Calculated properties

rhombohedral Ca7 In10 (#166) / DFT (r2SCAN) / 3d-projected local density of states at the Fermi level per eV per calcium atom 0.40 / 5s-projected local density of states at the Fermi level per eV per indium atom 0.066 / 5p-projected local density of states at the Fermi level per eV per indium atom 0.28
rhombohedral Mn1 O24 P6 Ti3 (#146) / r2SCAN+U / 3d-projected local density of states at the Fermi level per eV per manganese atom 0.032 / 3d-projected local density of states at the Fermi level per eV per titanium atom 0.018 / 3p-projected local density of states at the Fermi level per eV per phosphorus atom 0.003 / 2p-projected local density of states at the Fermi level per eV per oxygen atom 0.35
rhombohedral Mn1 V3 (#166) / DFT (r2SCAN) / 3d-projected local density of states at the Fermi level per eV per vanadium atom 0.67 / 3d-projected local density of states at the Fermi level per eV per manganese atom 0.59
Y3PdIn3Ge2 (P-62m) / DFT (r2SCAN) / 4d-projected local density of states at the Fermi level per eV per yttrium atom 0.65 / 4d-projected local density of states at the Fermi level per eV per palladium atom 0.31 / 5s-projected local density of states at the Fermi level per eV per indium atom 0.085 / 5p-projected local density of states at the Fermi level per eV per indium atom 0.25 / 4s-projected local density of states at the Fermi level per eV per germanium atom 0.052 / 4p-projected local density of states at the Fermi level per eV per germanium atom 0.18
orthorhombic Sn5 Sr3 Zn6 (#59) / DFT (r2SCAN) / 4d-projected local density of states at the Fermi level per eV per strontium atom 0.39 / 3d-projected local density of states at the Fermi level per eV per zinc atom 0.011 / 5s-projected local density of states at the Fermi level per eV per tin atom 0.028 / 5p-projected local density of states at the Fermi level per eV per tin atom 0.46
orthorhombic P3 Pd1 Si2 (#44) / DFT (r2SCAN) / 4d-projected local density of states at the Fermi level per eV per palladium atom 0.25 / 3p-projected local density of states at the Fermi level per eV per silicon atom 0.029 / 3p-projected local density of states at the Fermi level per eV per phosphorus atom 0.094
Y2TiNi4Ge3 (P-4m2) / DFT (r2SCAN) / 4d-projected local density of states at the Fermi level per eV per yttrium atom 0.58 / 3d-projected local density of states at the Fermi level per eV per titanium atom 1.15 / 3d-projected local density of states at the Fermi level per eV per nickel atom 0.41 / 4s-projected local density of states at the Fermi level per eV per germanium atom 0.023 / 4p-projected local density of states at the Fermi level per eV per germanium atom 0.30
V2FeRu3 (P4/mmm) / DFT (r2SCAN) / 3d-projected local density of states at the Fermi level per eV per vanadium atom 1.17 / 3d-projected local density of states at the Fermi level per eV per iron atom 0.82 / 4d-projected local density of states at the Fermi level per eV per ruthenium atom 0.40
orthorhombic Co3 Ni3 Ta2 (#47) / DFT (r2SCAN) / 5d-projected local density of states at the Fermi level per eV per tantalum atom 0.11 / 3d-projected local density of states at the Fermi level per eV per cobalt atom 0.80 / 3d-projected local density of states at the Fermi level per eV per nickel atom 0.46
cubic La6 Pt13 Zn4 (#229) / DFT (r2SCAN) / 5d-projected local density of states at the Fermi level per eV per lanthanum atom 0.61 / 4f-projected local density of states at the Fermi level per eV per lanthanum atom 0.050 / 5d-projected local density of states at the Fermi level per eV per platinum atom 0.18 / 3d-projected local density of states at the Fermi level per eV per zinc atom 0.008
rhombohedral Ba5 La3 Se8 (#166) / r2SCAN+rVV10 / 5d-projected local density of states at the Fermi level per eV per barium atom 0.50 / 5d-projected local density of states at the Fermi level per eV per lanthanum atom 0.89 / 4f-projected local density of states at the Fermi level per eV per lanthanum atom 0.15 / 4p-projected local density of states at the Fermi level per eV per selenium atom 0.045
SnGe4Te5 (Immm) / r2SCAN+rVV10 / 5s-projected local density of states at the Fermi level per eV per tin atom 0.001 / 5p-projected local density of states at the Fermi level per eV per tin atom 0.008 / 4s-projected local density of states at the Fermi level per eV per germanium atom 0.00 / 4p-projected local density of states at the Fermi level per eV per germanium atom 0.013 / 5s-projected local density of states at the Fermi level per eV per tellurium atom 0.00 / 5p-projected local density of states at the Fermi level per eV per tellurium atom 0.001
Sc3Ir7Si4 (C2/m) / DFT (r2SCAN) / 3d-projected local density of states at the Fermi level per eV per scandium atom 0.37 / 5d-projected local density of states at the Fermi level per eV per iridium atom 0.27 / 3p-projected local density of states at the Fermi level per eV per silicon atom 0.18
monoclinic Nb5 Ta2 W5 (#12) / DFT (r2SCAN) / 5d-projected local density of states at the Fermi level per eV per tantalum atom 0.85 / 4d-projected local density of states at the Fermi level per eV per niobium atom 0.73 / 5d-projected local density of states at the Fermi level per eV per tungsten atom 0.57
orthorhombic Au4 Ca3 Zn4 (#71) / DFT (r2SCAN) / 3d-projected local density of states at the Fermi level per eV per calcium atom 0.46 / 5d-projected local density of states at the Fermi level per eV per gold atom 0.050 / 3d-projected local density of states at the Fermi level per eV per zinc atom 0.006
rhombohedral Mo7 V1 (#166) / DFT (r2SCAN) / 3d-projected local density of states at the Fermi level per eV per vanadium atom 0.63 / 4d-projected local density of states at the Fermi level per eV per molybdenum atom 0.38
tetragonal Au2 Mg1 Pt1 (#119) / DFT (r2SCAN) / 5d-projected local density of states at the Fermi level per eV per platinum atom 0.18 / 5d-projected local density of states at the Fermi level per eV per gold atom 0.056
Ca2MgZn3 (P63/mmc) / DFT (r2SCAN) / 3d-projected local density of states at the Fermi level per eV per calcium atom 0.65 / 3d-projected local density of states at the Fermi level per eV per zinc atom 0.006
La3Ga4Ge (I4/mcm) / DFT (r2SCAN) / 5d-projected local density of states at the Fermi level per eV per lanthanum atom 0.60 / 4f-projected local density of states at the Fermi level per eV per lanthanum atom 0.090 / 4s-projected local density of states at the Fermi level per eV per gallium atom 0.022 / 4p-projected local density of states at the Fermi level per eV per gallium atom 0.32 / 4s-projected local density of states at the Fermi level per eV per germanium atom 0.007 / 4p-projected local density of states at the Fermi level per eV per germanium atom 0.70
monoclinic Ba2 Bi6 Zn1 (#12) / r2SCAN+rVV10 / 5d-projected local density of states at the Fermi level per eV per barium atom 0.31 / 3d-projected local density of states at the Fermi level per eV per zinc atom 0.011 / 6s-projected local density of states at the Fermi level per eV per bismuth atom 0.031 / 6p-projected local density of states at the Fermi level per eV per bismuth atom 0.53
tetragonal Al3 Ge1 Pt4 Y2 (#115) / DFT (r2SCAN) / 4d-projected local density of states at the Fermi level per eV per yttrium atom 0.56 / 5d-projected local density of states at the Fermi level per eV per platinum atom 0.17 / 3p-projected local density of states at the Fermi level per eV per aluminum atom 0.30 / 4s-projected local density of states at the Fermi level per eV per germanium atom 0.008 / 4p-projected local density of states at the Fermi level per eV per germanium atom 0.17
hexagonal Be1 Sn1 Th1 (#194) / DFT (r2SCAN) / 6d-projected local density of states at the Fermi level per eV per thorium atom 0.28 / 5f-projected local density of states at the Fermi level per eV per thorium atom 0.15 / 5s-projected local density of states at the Fermi level per eV per tin atom 0.001 / 5p-projected local density of states at the Fermi level per eV per tin atom 0.036
rhombohedral In2 Pd3 Se2 (#166) / DFT (r2SCAN) / 4d-projected local density of states at the Fermi level per eV per palladium atom 0.40 / 5s-projected local density of states at the Fermi level per eV per indium atom 0.15 / 5p-projected local density of states at the Fermi level per eV per indium atom 0.17 / 4p-projected local density of states at the Fermi level per eV per selenium atom 0.46
hexagonal Al2 Ca1 Cu4 Hf1 (#187) / DFT (r2SCAN) / 3d-projected local density of states at the Fermi level per eV per calcium atom 0.49 / 5d-projected local density of states at the Fermi level per eV per hafnium atom 0.92 / 3d-projected local density of states at the Fermi level per eV per copper atom 0.086 / 3p-projected local density of states at the Fermi level per eV per aluminum atom 0.39
tetragonal Cu5 Ti1 Zn2 (#139) / DFT (r2SCAN) / 3d-projected local density of states at the Fermi level per eV per titanium atom 1.17 / 3d-projected local density of states at the Fermi level per eV per copper atom 0.076 / 3d-projected local density of states at the Fermi level per eV per zinc atom 0.005
orthorhombic La2 Pt1 Sn3 (#25) / DFT (r2SCAN) / 5d-projected local density of states at the Fermi level per eV per lanthanum atom 0.71 / 4f-projected local density of states at the Fermi level per eV per lanthanum atom 0.077 / 5d-projected local density of states at the Fermi level per eV per platinum atom 0.15 / 5s-projected local density of states at the Fermi level per eV per tin atom 0.043 / 5p-projected local density of states at the Fermi level per eV per tin atom 0.19
tetragonal Fe1 Hf1 Mn1 Ta1 (#99) / DFT (r2SCAN) / 5d-projected local density of states at the Fermi level per eV per hafnium atom 0.16 / 5d-projected local density of states at the Fermi level per eV per tantalum atom 0.14 / 3d-projected local density of states at the Fermi level per eV per manganese atom 0.18 / 3d-projected local density of states at the Fermi level per eV per iron atom 0.28
Ca3PdIn3Ge2 (P-62m) / DFT (r2SCAN) / 3d-projected local density of states at the Fermi level per eV per calcium atom 0.19 / 4d-projected local density of states at the Fermi level per eV per palladium atom 0.056 / 5s-projected local density of states at the Fermi level per eV per indium atom 0.046 / 5p-projected local density of states at the Fermi level per eV per indium atom 0.27 / 4s-projected local density of states at the Fermi level per eV per germanium atom 0.006 / 4p-projected local density of states at the Fermi level per eV per germanium atom 0.26
monoclinic Hf5 N6 V1 (#12) / DFT (r2SCAN) / 5d-projected local density of states at the Fermi level per eV per hafnium atom 0.52 / 3d-projected local density of states at the Fermi level per eV per vanadium atom 0.65 / 2p-projected local density of states at the Fermi level per eV per nitrogen atom 0.11
Ti2NiSi2 (C2/m) / DFT (r2SCAN) / 3d-projected local density of states at the Fermi level per eV per titanium atom 1.21 / 3d-projected local density of states at the Fermi level per eV per nickel atom 0.45 / 3p-projected local density of states at the Fermi level per eV per silicon atom 0.13
orthorhombic S1 Ti2 (#58) / DFT (r2SCAN) / 3d-projected local density of states at the Fermi level per eV per titanium atom 0.83 / 3p-projected local density of states at the Fermi level per eV per sulfur atom 0.049
orthorhombic As1 Fe1 Mo1 (#62) / DFT (r2SCAN) / 4d-projected local density of states at the Fermi level per eV per molybdenum atom 0.90 / 3d-projected local density of states at the Fermi level per eV per iron atom 0.49 / 4s-projected local density of states at the Fermi level per eV per arsenic atom 0.017 / 4p-projected local density of states at the Fermi level per eV per arsenic atom 0.059